Measurements on MnMoO4 (C2/m) find a formation enthalpy of -284.8 kcal/mol, or -2.058 eV/atom (298 K, solution calorimetry). At the HSEsol level, wolframite-type MnMoO4 shows a formation enthalpy of -2.07 eV atom⁻¹.
When Li2Te (Fm-3m) is measured, the formation enthalpy is -85 kcal/mol, or -1.23 eV/atom (298 K). According to PET-OMATPES (a learned potential that was trained on r²SCAN), at its own relaxed structure and not DFT's, antifluorite Li2Te (Fm-3m, No. 225) has a formation enthalpy of -1.22 eV atom⁻¹.